Simulation summary

According to DFT-PBEsol, Y<sub>6</sub>AsBi<sub>3</sub>Sb<sub>2</sub> (C2, No. 5) has a formation energy of -1.14 eV per atom. According to DFT (r2SCAN), substitutional In on the Si site in Li<sub>2</sub>CdSiO<sub>4</sub> (Pmn2<sub>1</sub>, No. 31) (1/4 substitution) has a net spin moment of the cell of 1 μB and a largest spin moment on one atom of 0.299 μB. According to r2SCAN+rVV10, a nanosheet of WSeTe (Pmmn, No. 59) (N = 2 layers) has an ionization energy of 4.99 eV. According to hybrid DFT (HSE06), MnReIr<sub>8</sub> (P4/m, No. 83) has a volume of 14.1 Å³ per atom.